First-principles data

r2SCAN with HSE06 band edges run on monoclinic MgBi2S4 (space group C2/m, No. 12), point defect V_{S}, Wyck. 4i, x/a = 0.17, y/b = 0, z/c = 0.68 (remark: further charges may be stable) finished: charge-state transition level (2+/0) referenced to the VBM = 1.31 eV, charge-state transition level (2+/0) under the CBM = 1.02 eV